The reaction [C6H6N]* + Ru(PhEt)(Et-chd) → [C6H6N]Ru(PhEt)* + Et-chd (Ru(PhEt)(Et-chd) = (1-ethyl-1,4-cyclohexadiene)(ethylbenzene)ruthenium) at a full inhibitor layer of aniline (bound by aniline → C6H6N* + ½ H2; 4.5 per nm²), less one molecule per cell, on bare TiN(100) (1.78 nm² cell, gas at 10 Pa) was studied in transition-state theory on r2SCAN+rVV10 (remark: not checked against measurements; with estimated vibrations), where its log10 of the prefactor of desorption of the gaseous product in s⁻¹ at 250 °C equals 18.7 and its base-10 logarithm of the product desorption rate constant in s⁻¹ at 250 °C equals 12.7.
Within rev-vdW-DF2//r2SCAN+rVV10, the reaction O-H* + Y(MeCp)3 → O-Y(MeCp)2* + MeCpH (Y(MeCp)3 = tris(methylcyclopentadienyl)yttrium) on amorphous SiO2 with 4.1 OH per nm² (1.45 nm² cell) (remark: not checked against measurements; one patch of a glass that a learned potential made; the slab has a lower form) is found to have an energy change of reaction from isolated reactants to adsorbed products of -1.60 eV, a ΔE$_{rxn}$ (separated reactants → separated products) of -0.77 eV, an overall energy change from isolated reactants to isolated products (with annealing of the surface) of -1.30 eV and a gaseous product desorption energy of 0.83 eV.
Within r2SCAN+rVV10, the reaction Mo(cht)(CO)3 → C10H7MoO3* + H* (by C-H scission; Mo(cht)(CO)3 = tricarbonyl(cycloheptatriene)molybdenum) at a full inhibitor layer of pyridine (bound by pyridine → C5H4N* + ½ H2; 4.7 per nm²) on bare W(110) (1.48 nm² cell) (remark: not checked against measurements; the inhibitors move aside, over an unknown barrier; the reference layer relaxed to a lower form) is found to have an E$_{TS}$ relative to the separated reactants of 2.38 eV, an E$_a$ from the adsorbed state of 3.00 eV and a ΔE$_{TS}$, inhibited minus uninhibited surface, each at its best site of 8.49 eV.
The reaction MoO2Cl2 → MoOCl2* + O* at a full inhibitor layer of butanethiol (bound by BuSH → C4H9S* + ½ H2; 7.0 per nm²), less one molecule per cell, on bare rhodium(111) (lateral cell area: 0.99 nm²) was studied in r2SCAN+rVV10 (remark: not checked against measurements; an unconfirmed saddle; r2SCAN+rVV10's magnetism here may be an artefact; the reference layer relaxed to a lower form), where its E$_{TS}$ relative to the separated reactants equals 0.80 eV, its E$_a$ from the adsorbed state equals 1.50 eV and its ΔE$_{TS}$, inhibited minus uninhibited surface, each at its best site equals 2.44 eV.
The reaction Ru(EtCp)* + H2 → RuH(EtCp)* + H* (with that H on an atom that held the fragment) on amorphous WO3 with 4.1 OH per nm² (a model of tungsten's native oxide), carrying the product of O-H* + Ru(EtCp)(dmpd) → O-Ru(EtCp)* + Hdmpd (lateral cell area: 1.46 nm²) was studied in HSE06-D3(BJ)//r2SCAN+rVV10 (remark: not checked against measurements; its electronic state is in doubt; one patch of a glass that a learned potential made; the precursor's own reaction is doubtful; the reference surface relaxed to a lower form), where its E$_{TS}$ relative to the separated reactants equals 0.99 eV and its energy change of reaction from isolated reactants to adsorbed products equals 0.25 eV.
Within transition-state theory on rev-vdW-DF2//r2SCAN+rVV10, the reaction [C4H9S]* + Ru(tmm)(CO)3 → [C4H9S]Ru(tmm)(CO)2* + CO (Ru(tmm)(CO)3 = tricarbonyl(trimethylenemethane)ruthenium) at a full inhibitor layer of butanethiol (bound by BuSH + F* → C4H9S* + HF; 4.2 per nm²) on HfO$_2$ (amorphous, 6.7 surface F per nm²) (1.19 nm² supercell, gas pressure 10 Pa) (remark: not checked against measurements; an unconfirmed saddle; one patch of a glass that a learned potential made; the slab has a lower form; with estimated vibrations) is found to have an Arrhenius activation energy for reaction from the adsorbed state (250 °C) of 2.35 eV, a log10[k(250 °C)/s⁻¹] for the adsorbed precursor state reacting of -10.0, a log10 of the back-reaction rate constant in s⁻¹ at 250 °C of 9.3 and a log10 of the reactive sticking probability at 250 °C of -22.8.
The reaction [C4H9S]* + HfCl4 → Cl* + [C4H9S]HfCl3 at a full inhibitor layer of butanethiol (bound by BuSH + OH* → C4H9S* + H2O; 5.8 per nm²) on hydroxylated hexagonal La2O3(0001), with 10.0 OH per nm² (1.20 nm² cell, gas at 10 Pa) was studied in transition-state theory on r2SCAN+rVV10 (remark: not checked against measurements; a higher saddle may lie on the way; from a constrained structure, not a true saddle; other bonds change too; the slab has a lower form; the surface has many forms, and lower ones may exist; with estimated vibrations), where its log10 of the pre-exponential factor for the reaction from the adsorbed state in s⁻¹ at 250 °C equals 10.4 and its log10[k(250 °C)/s⁻¹] for the adsorbed precursor state reacting equals -9.8.
Within optB88-vdW//r2SCAN+rVV10, the reaction [C2H5O]* + HfCl4 → Cl* + [C2H5O]HfCl3 at a full inhibitor layer of ethanol (bound by EtOH → C2H5O* + ½ H2; 7.8 per nm²), less one molecule per cell, on clean c-TaN(100), distorted (lateral cell area: 1.54 nm²) (remark: not checked against measurements; a higher saddle may lie on the way; an unconfirmed saddle; its electronic state is in doubt; the ideal slab's distortion is peculiar to this cell) is found to have an E$_{TS}$ relative to the separated reactants of 2.04 eV and an E$_a$ from the adsorbed state of 2.54 eV.
The reaction MoF6 → MoF4* + F* + F* at a full inhibitor layer of bis(dimethylamino)dimethylsilane (bound by SiMe2(NMe2)2 → SiC6H17N2* + ½ H2; 2.0 per nm²), less one molecule per cell, on bare molybdenum(110) (1.54 nm² supercell, gas pressure 10 Pa) was studied in transition-state theory on optB88-vdW//r2SCAN+rVV10 (remark: not checked against measurements; an upper limit; with estimated vibrations), where its log10 of the reactive sticking probability at 400 °C equals 0.0.
Within transition-state theory on rev-vdW-DF2//r2SCAN+rVV10, bis(ethylcyclopentadienyl)ruthenium adsorbed on a full inhibitor layer of phenol (bound by phenol → C6H5O* + ½ H2; 2.5 per nm²) on bare Ru(0001) (1.57 nm² cell, gas at 10 Pa) (remark: not checked against measurements; with estimated vibrations) is found to have a base-10 logarithm of the equilibrium fractional coverage of the intact adsorbate at 250 °C, without reactions of -7.2.
Within r2SCAN+rVV10, tricarbonyl(1,3-cyclohexadiene)ruthenium adsorbed on a full inhibitor layer of acetic acid (bound by AcOH + NH2* → C2H3O2* + NH3; 4.3 per nm²) on amorphous Si3N4 with 4.3 NH2 and 4.3 NH per nm² (1.16 nm² cell) (remark: not checked against measurements; one patch of a glass that a learned potential made; the slab has a lower form) is found to have a molecular E$_{ads}$, negative for exothermic adsorption of -0.77 eV.
Within transition-state theory on rev-vdW-DF2//r2SCAN+rVV10, tricarbonyl(trimethylenemethane)ruthenium adsorbed on a full inhibitor layer of aniline (bound by aniline + OH* → C6H6N* + H2O; 3.6 per nm²) on wurtzite CoO(0001) with 5.7 bridging OH per nm² (a model of native cobalt oxide) (1.40 nm² supercell, gas pressure 10 Pa) (remark: not checked against measurements; this method nearly closes the oxide's gap; with estimated vibrations) is found to have a base-10 logarithm of the equilibrium fractional coverage of the intact adsorbate at 250 °C, without reactions of -9.1.
The reaction Ru(cymene)(chd) → Ru(cymene)* + chd* (Ru(cymene)(chd) = (1,3-cyclohexadiene)(p-cymene)ruthenium) on bare cobalt(0001) (lateral cell area: 1.47 nm²) was studied in rev-vdW-DF2//r2SCAN+rVV10 (remark: r2SCAN+rVV10 missed its lab check on barriers; a lower, reacted state exists), where its E$_a$ from the adsorbed state equals 0.99 eV.
The reaction Co(CO)3(NO) → Co(CO)3* + NO* at a full inhibitor layer of aniline (bound by aniline → C6H6N* + ½ H2; 5.4 per nm²), less one molecule per cell, on bare Cu(111) (1.48 nm² cell, gas at 10 Pa) was studied in transition-state theory on r2SCAN+rVV10 (remark: not checked against measurements; from a constrained structure, not a true saddle; the top may be a constrained point on the way into the layer; with estimated vibrations), where its log10 of the pre-exponential factor for the reaction from the adsorbed state in s⁻¹ at 250 °C equals 12.1 and its log10[k(250 °C)/s⁻¹] for the adsorbed precursor state reacting equals 2.2.
Within r2SCAN+rVV10, the reaction Ru(dmbd)(CO)2* + H2 → RuH(dmbd)(CO)2* + H* (with that H on an atom that held the fragment) on amorphous MoO3 with 4.1 OH per nm² (a model of molybdenum's native oxide), carrying the product of Ru(dmbd)(CO)3 → Ru(dmbd)(CO)2* + CO (lateral cell area: 1.46 nm²) (remark: not checked against measurements; from a constrained structure, not a true saddle; its electronic state is in doubt; one patch of a glass that a learned potential made; the adsorbed and transition states count from slightly different forms of the surface; the precursor's own reaction is doubtful; the reference surface relaxed to a lower form) is found to have an E$_a$ from the adsorbed state of 0.69 eV.
The reaction O-H* + MoO2Cl2 → O-MoO2Cl* + HCl at a full inhibitor layer of (dimethylamino)dimethyl(octyl)silane (bound by SiMe2(nOct)(NMe2) + H* → SiC10H23* + C2H7N; 2.7 per nm²), less one molecule per cell, on amorphous Al2O3 with 7.2 OH per nm² (1.11 nm² cell, gas at 10 Pa) was studied in transition-state theory on ωB97M-V//r2SCAN+rVV10 (remark: not checked against measurements; from a constrained structure, not a true saddle; one patch of a glass that a learned potential made; the separated products may be too high; the slab has a lower form; the top may be a constrained point on the way into the layer; with estimated vibrations), where its log10 of the net rate per site in s⁻¹ at 250 °C, for this reaction in the absence of competing ones equals 1.8, its log10 of the net rate per site in s⁻¹ at 400 °C, for this reaction in the absence of competing ones equals 1.3 and its log10 of the net rate per site in s⁻¹ at 550 °C, for this reaction in the absence of competing ones equals 1.1.
H2 adsorbed on disordered RuO2 layer on Ru(0001), with 3.8 OH per nm² (a model of ruthenium's native oxide), carrying the product of O-H* + Ru(tmm)(CO)3 → O-Ru(CO)3(tmm·H)* (lateral cell area: 1.57 nm²) was studied in r2SCAN+rVV10 (remark: one patch of a glass that a learned potential made; the reference surface relaxed to a lower form), where its shortest H–Ru distance between the molecule and the surface (H in the molecule, Ru in the surface) equals 2.88 Å and its sum of the Bader net atomic charges over the adsorbed molecule equals 0.01 e.
Within r2SCAN+rVV10, the reaction Si-H* + MoCl5 → Si-Cl* + MoHCl4 on Si(100)-(2×1):NH$_2$,H (one pair per dimer, NH$_2$ confined to one side of the dimer row) (lateral cell area: 1.18 nm²) is found to have a Si–Cl separation at the saddle point for the bond that forms of 2.22 Å, a Mo–H separation at the saddle point for the bond that forms of 1.75 Å, a Si–H separation at the saddle point for the bond that breaks of 2.04 Å and a lower bound on the imaginary frequency of the transition state of 58 cm⁻¹.